Simulation summary

r2SCAN run on cubic Pb2TiMoO6 in Fm-3m, #225 (remark: doubtful) finished: magnetic moment = 0.20 μB/atom
PBEsol run on HfZr2TiO8 in P-4m2 finished: computed bandgap energy = 2.29 eV